DFT results

Ti₆GaO [R3̄] by r²SCAN → electronic DOS in a window of about ±0.2 eV centered on the Fermi energy 0.774 states/eV per atom